DFT results

At the r²SCAN level, Zr3Pt4Sb4 (I-42m, No. 121) (temperature: 300 K) shows a lattice thermal conductivity within one 100 nm grain (a) of 4.2 W/(m K), a lattice thermal conductivity within one 100 nm grain (b) of 4.2 W/(m K) and a lattice thermal conductivity within one 100 nm grain (c) of 3.7 W/(m K). At the r2SCAN+U and HSE06 level, MgCoF6 (R-3) shows a static dielectric constant of 5.3. According to r²SCAN, Mg2Sc3CrS8 (R-3m, No. 166) has a rms displacement at 298 K (S, c) of 0.088 Å and a rms displacement at 298 K (S, perpendicular to c) of 0.093 Å. According to r2SCAN + spin-orbit coupling, electron transport in NbV3O10 (P-4m2, No. 115) has a Seebeck coefficient at 900 K (doping 1e+18 per cm³) of -745 μV/K, a Seebeck coefficient at 900 K (doping 1e+19 per cm³) of -548 μV/K, a Seebeck coefficient at 900 K (doping 1e+20 per cm³) of -350 μV/K and a Seebeck coefficient at 900 K (doping 1e+21 per cm³) of -154 μV/K. According to r²SCAN, Sr3BiAlO6 (P21/c) (at 300 K) has a lattice thermal conductivity (a) of 3.8 W/(m K), a lattice thermal conductivity (b) of 2.7 W/(m K) and a lattice thermal conductivity (c) of 3.9 W/(m K). According to HSE06 + spin-orbit coupling, holes in the valence band of Sr3LaP3 (P213, No. 198) has a highest power factor over relaxation time (300 K) of 5.9 ×10¹⁰ W/(m K² s), a highest power factor over relaxation time (600 K) of 16 ×10¹⁰ W/(m K² s) and a highest power factor over relaxation time (900 K) of 22 ×10¹⁰ W/(m K² s). According to r2SCAN+U, SnV3O9 (Cc) (remark: without LO-TO splitting) has a highest zone-center phonon of 1008 cm-1. At the r2SCAN + spin-orbit coupling level, pyrostilpnite (silver orthothioantimonite) shows a undoped Seebeck coefficient (best conducting, 900 K) of -398 μV/K, a undoped Seebeck coefficient (second, 900 K) of -617 μV/K and a undoped Seebeck coefficient (third, 900 K) of -430 μV/K. According to r²SCAN, SmPtSn (P-62m, No. 189) has a plasma energy (a) of 2.1 eV and a plasma energy (c) of 3.5 eV. According to HSE06 + spin-orbit coupling, electron transport in wurtz-stannite Cu2MgSiS4 has a Seebeck coefficient at 600 K (doping 1e+18 per cm³) of -471 μV/K, a Seebeck coefficient at 600 K (doping 1e+19 per cm³) of -286 μV/K, a Seebeck coefficient at 600 K (doping 1e+20 per cm³) of -172 μV/K and a Seebeck coefficient at 600 K (doping 1e+21 per cm³) of -92 μV/K. According to r²SCAN, Ba3Sr3NbO8 (R-3m) (at 300 K) (remark: metallic, and in good metals electrons carry most of the heat; the lattice part leaves out scattering by electrons, so may be too high) has a lattice thermal conductivity of 1.4 W/(m K), an isotopically pure lattice thermal conductivity of 1.4 W/(m K), a lattice thermal conductivity in 100 nm grains of 1.2 W/(m K), a lattice thermal diffusivity of 0.72 mm²/s, an isochoric heat capacity of 1.92 MJ/(m³ K) and a heat capacity weighted anharmonic linewidth percent of frequency of 6.2. According to r²SCAN, FeAs4 (C2221) (remark: without LO-TO splitting) has a highest zone-center phonon of 315 cm-1.